{"compound": "KNaSe", "space_group": "Pnma, orthorhombic", "method": "r2SCAN+rVV10", "number of electrons in occupied 3p states per K atom": 6.0, "normalized first moment of the occupied K 3p projected density of states about the VBM [eV]": -13.34, "number of electrons in occupied 4p states per Se atom": 5.4, "normalized first moment of the occupied Se 4p projected density of states about the VBM [eV]": -0.69}
{"compound": "TlZnBe₃F₉", "space_group": "P6̄c2, hexagonal", "method": "DFT-r2SCAN", "ab-plane effective electron mass [m0]": 1.9, "me* along c [m0]": 0.49}
{"compound": "Na₃ScU₂N₆", "space_group": "C2/m, monoclinic", "method": "DFT-HSE06", "theoretical direct gap Eg^dir [eV]": 2.76, "theoretical E_gap with SO coupling [eV]": 2.37, "theoretical direct band gap with SOC [eV]": 2.54}
{"compound": "MgTi₂Fe₈Ga", "space_group": "R3m, rhombohedral", "method": "DFT-r2SCAN", "remark": "metallic, and in good metals electrons carry most of the heat", "Pugh's ratio B/G": 1.38, "longitudinal speed of sound [km s⁻¹]": 5.73, "shear-wave speed cs [km s⁻¹]": 3.48, "average sound velocity [km s⁻¹]": 3.84, "ΘD [K]": 486, "minimum lattice thermal conductivity κ_min [W/mK]": 1.3}
{"compound": "LiCeZnAs₂", "space_group": "P3m1, trigonal", "method": "DFT-HSE06", "theoretical band gap [eV]": 1.11}
{"compound": "ScRu₂Bi", "space_group": "Fm3̄m, cubic", "method": "DFT-r2SCAN", "mean atomic volume [Å3/atom]": 16.9}
{"compound": "K₂SiAs₂", "space_group": "Ibam, orthorhombic", "method": "r2SCAN+rVV10", "G [GPa]": 11.9, "Young's modulus [GPa]": 30.9, "negative ratio of transverse to axial strain": 0.30, "volumetric mass density [g/cm³]": 2.94, "incompressibility K [GPa]": 25.3, "AU": 3.1}
{"compound": "Sc₂Pd₃Ga₂", "space_group": "C2/m, monoclinic", "method": "DFT-r2SCAN", "ΔHf [eV per atom]": -0.81}